First-principles data

| crystal | space group | theory | remark | result |
|---|---|---|---|---|
| rhombohedral K2CaGeCl6 | R3 | r2SCAN+rVV10 | - | mean Bader charge (K) 0.88 e; mean Bader charge (Ca) 1.58 e; mean Bader charge (Ge) 1.22 e; mean Bader charge (Cl) -0.76 e |
| langasite-type Ba3Zn3(TeO6)(PO4)2 | - | DFT-r2SCAN | - | nearest neighbours (P–O) 1.53 Å; nearest neighbours (Zn–O) 1.89 Å; nearest neighbours (Te–O) 1.93 Å; nearest neighbours (Ba–O) 2.65 Å |
| BiB2O4(OH) | P31 | r2SCAN shifted to the HSE06 gap | - | refractive index at long wavelengths 1.95; electronic permittivity 3.79; refractive index at 589 nm 1.98; birefringence at long wavelengths 0.016; birefringence at 589 nm 0.018; Abbe number 36 |
| orthorhombic GaSb3Se6 | Cmc21 | r2SCAN+rVV10 | - | volume 28.9 Å³ per atom |
| monoclinic CeS3 | P21/m | r2SCAN+rVV10 | - | electron effective mass 18.00 electron masses |
| triclinic Sn3(P2O7)2 | P-1 | r2SCAN+rVV10 | - | bulk modulus 47 GPa |
| rhombohedral Ir3Zn2 | R-3m | DFT-r2SCAN | - | interband ε2 (0.5 eV) 31; interband ε2 (0.75 eV) 28; interband ε2 (1 eV) 61; interband ε2 (1.25 eV) 61; interband ε2 (1.5 eV) 51; interband ε2 (2 eV) 27 |
| orthorhombic Ca4PtAu3 | Pmm2 | DFT-r2SCAN | metallic, and in good metals electrons carry most of the heat | bulk over shear modulus 2.39; longitudinal sound speed 3.33 km/s; transverse sound speed 1.73 km/s; mean sound speed 1.93 km/s; Debye temperature 198 K; minimum lattice thermal conductivity 0.45 W/(m K) |
| Rb2TlTeS | P21/m | r2SCAN+rVV10 | - | formation energy -0.94 eV per atom |
| CuTa2O6 | Pmmm | r2SCAN+U | - | electrons per atom (filled shells, Cu 3d) 9.2; band centre from the valence band top (filled shells, Cu 3d) -3.40 eV; electrons per atom (filled shells, Ta 5d) 2.3; band centre from the valence band top (filled shells, Ta 5d) -4.01 eV; electrons per atom (filled shells, O 2p) 4.9; band centre from the valence band top (filled shells, O 2p) -2.72 eV |
| orthorhombic SrAl3 | Pmmn | DFT-r2SCAN | - | absorption of a small sphere in water (400 to 700 nm) 10 μm²/μm³; absorption of a small sphere in water (700 to 1350 nm) 3.5 μm²/μm³ |
| trigonal Nb3OBr7 | P3m1 | r2SCAN+rVV10 shifted to the HSE06 gap | - | refractive index at long wavelengths 2.63; electronic permittivity 6.90; refractive index at 589 nm 2.51; birefringence at long wavelengths 0.510; birefringence at 589 nm 0.279; onset of direct absorption at 1 per μm 1.55 eV |
| monoclinic Sr2FePuO6 | P21/c | r2SCAN+U | - | site moments (Fe) 3.98 μB; site moments (Pu) 2.92 μB |
| tetragonal Sr3ScZn4 | P4/mmm | DFT-r2SCAN | - | mean Bader charge (Sr) 1.22 e; mean Bader charge (Sc) 1.41 e; mean Bader charge (Zn) -1.26 e |
| orthorhombic AgAu4Ga | Imma | DFT-r2SCAN | - | formation energy -0.07 eV per atom |
| triclinic Li2CuPuCl8 | P-1 | r2SCAN+rVV10 | - | distance to the next valence band of its spin 0.00 eV |
| rhombohedral Sn2SeI2 | R-3m | r2SCAN+rVV10 shifted to the HSE06 gap | - | refractive index at 589 nm (across c) 4.62; refractive index at 589 nm (along c) 4.04 |
| orthorhombic Sr3AlP3 | Cmce | r2SCAN+rVV10 shifted to the HSE06 gap | - | refractive index at 589 nm (along a) 3.30; refractive index at 589 nm (along b) 3.07; refractive index at 589 nm (along c) 3.19 |
| orthorhombic Y4PdSe3 | Cmmm | DFT-r2SCAN | - | electrons per atom (filled shells, Y 4d) 2.1; band centre from the Fermi level (filled shells, Y 4d) -3.03 eV; electrons per atom (filled shells, Pd 4d) 9.2; band centre from the Fermi level (filled shells, Pd 4d) -3.58 eV; electrons per atom (filled shells, Se 4p) 4.6; band centre from the Fermi level (filled shells, Se 4p) -4.82 eV |
| trigonal TlAgRhF6 | P312 | DFT-r2SCAN | - | electron mass (in the ab plane) 13 m_e; electron mass (along c) 9.4 m_e |
| monoclinic SrPb3I2Br6 | C2/m | r2SCAN+rVV10 | - | formation energy -1.26 eV per atom |
| triclinic Cu6MgOF11 | P1 | DFT-HSE06 | - | theoretical band gap 0.06 eV |
| triclinic C11H13NO3S | P-1 | r2SCAN+rVV10 | - | nearest neighbours (C–H) 1.08 Å; nearest neighbours (C–O) 1.22 Å; nearest neighbours (C–C) 1.38 Å; nearest neighbours (C–N) 1.41 Å; nearest neighbours (O–S) 1.44 Å |
| monoclinic La2Ni5B4 | C2/m | DFT-r2SCAN | metallic, and in good metals electrons carry most of the heat | bulk over shear modulus 2.13; longitudinal sound speed 5.70 km/s; transverse sound speed 3.07 km/s; mean sound speed 3.42 km/s; Debye temperature 437 K; minimum lattice thermal conductivity 1.2 W/(m K) |
| Rh3Al4 | R-3m | DFT-r2SCAN | metallic, and in good metals electrons carry most of the heat | bulk over shear modulus 2.34; longitudinal sound speed 6.34 km/s; transverse sound speed 3.31 km/s; mean sound speed 3.70 km/s; Debye temperature 451 K; minimum lattice thermal conductivity 1.2 W/(m K) |
| C14H28CuN2O12S2 | P-1 | r2SCAN+rVV10 | - | elastic constant (C24) -2.3 GPa; elastic constant (C25) -1.0 GPa; elastic constant (C26) 2.4 GPa; elastic constant (C34) -8.1 GPa; elastic constant (C35) 1.8 GPa; elastic constant (C36) 0.2 GPa |
| Pd8P | I4/mmm | DFT-r2SCAN | elastically unstable | density 11.1 g/cm³ |
| hexagonal Mg2WB6 | P6/mmm | DFT-r2SCAN | - | reflectance (450 nm) 39 %; reflectance (550 nm) 35 %; reflectance (633 nm) 29 %; reflectance (650 nm) 38 % |
| orthorhombic Ca2AgO2(AsO4) | Cmc21 | DFT-r2SCAN | - | distance to the next valence band 0.10 eV |
| triclinic Ba2UOsO8 | P-1 | r2SCAN shifted to the HSE06 gap | - | refractive index at long wavelengths 2.07; electronic permittivity 4.29; refractive index at 589 nm 2.17; birefringence at long wavelengths 0.310; birefringence at 589 nm 0.410; onset of direct absorption at 1 per μm 2.01 eV |
| triclinic Co5Ni4Ir | P1 | DFT-r2SCAN | - | log moment slope with log volume 0.60; hydrostatic bulk modulus 230 GPa |
| monoclinic Ca2ZnFeSi4O12 | C2 | r2SCAN+U | - | formation energy -2.94 eV per atom |